GeSi₇ (Pmm2) / PBEsol / direction-averaged hole mass mh (harmonic mean) 0.205 mₑ
SnWO₅ (Pm), (001)-plane biaxial strain: -1.6% / PBEsol (remark: doubtful) / direction-averaged hole mass mh (harmonic mean) 2.114 mₑ / strain energy per atom 6.245 meV atom⁻¹
NaCl-type CsBr / PBEsol (remark: doubtful) / direction-averaged hole mass mh (harmonic mean) 1.405 mₑ
HfZr3O8 (P2) / PBEsol (remark: doubtful) / direction-averaged hole mass mh (harmonic mean) 2.656 mₑ
CaCO₃ (Ama2) / PBE (remark: doubtful) / direction-averaged hole mass mh (harmonic mean) 2.918 mₑ
RbGeBrI₂ (Cm), uniaxial strain ∥ [001]: +3.6% / PBE / direction-averaged hole mass mh (harmonic mean) 0.394 mₑ / uniaxial normal stress (compression negative) 0.313 GPa
YScAlN₃ (Cm) / PBEsol / direction-averaged hole mass mh (harmonic mean) 0.429 mₑ
Sn₃Ge₃N₈ (Pm), (001)-plane biaxial strain: -2% / LDA (remark: doubtful) / direction-averaged hole mass mh (harmonic mean) 2.092 mₑ